ZrN [Fm-3m, No. 225] (under equibiaxial tensile strain in the (100) plane, relaxed along the normal) was studied in RPBE (remark: not checked against measurements; in r2SCAN an instability sets in before the peak), where its ideal biaxial strength (first peak of the true stress) equals 30.3 GPa and its engineering biaxial strain at the peak stress equals 14 %.